Simulation summary

r2SCAN ΔSCF on HSE06 geometries predicts that a Si atom (bonded to 1 F at 1.57 Å and 3 O at 1.58 to 1.61 Å; bonded to the added F; 4.3 Å into the amorphous SiO2 from the interface) at a Si dangling bond (backed by three O) with added F (charge 0; 4.6 Å into the amorphous SiO2 from the interface) in a stack of SiO2 on Si(110) (remark: atoms' shifts narrowly missed their lab check; one small model of the interface; the frozen core made Si's shifts 12% too large in test molecules) has a XPS binding-energy shift of Si 2p from the same atom's defect-free value of 0.91 eV.